r²SCAN+U run on Ba3Mn2ScO9 (space group P6_3/mmc, hexagonal), temperature: 300 K finished: lattice thermal conductivity = 3.9 W/(m K), isotopically pure lattice thermal conductivity = 3.9 W/(m K), lattice thermal conductivity in 100 nm grains = 2.6 W/(m K), lattice thermal diffusivity = 1.5 mm²/s, isochoric heat capacity = 2.55 MJ/(m³ K), heat capacity weighted anharmonic linewidth percent of frequency = 2.0